Computed values

clean (110) surface of molybdenum, reaction MoCl5 → MoCl4* + Cl* at a full inhibitor layer of benzaldehyde (bound by benzaldehyde → C7H5O* + ½ H2; 2.0 per nm²), 1.54 nm² cell, gas at 10 Pa by transition-state theory on rev-vdW-DF2//r2SCAN+rVV10 (remark: not checked against measurements; an upper limit; the inhibitors move aside, over an unknown barrier; with estimated vibrations) → log10 of the reaction probability at 400 °C 0.0